According to r²SCAN+D3(BJ), a two-dimensional (2D) nanosheet of TiS2 [P63mc] (3 layers) (remark: doubtful: the smearing may have much effect on the result) has a computed direct band gap of 0.539 eV.